First-principles data

orthorhombic La4 S1 Sb1 Se2 in Imma, #74, neutral Sb vacancy (V_Sb), 32-atom cell | DFT (PBEsol) | density of electronic states g(E) within roughly 0.4 eV on either side of the Fermi level 0.591 states/eV per atom
Cr2FePt9 in P4/mmm, neutral Pt-on-Cr antisite, 48-atom cell | r2SCAN meta-GGA | density of electronic states g(E) within roughly 0.4 eV on either side of the Fermi level 0.954 states/eV per atom | spin polarization near the Fermi level 29.01 % | M_tot per cell 41.43 Bohr magnetons | maximum site-projected spin moment 3.611 Bohr magnetons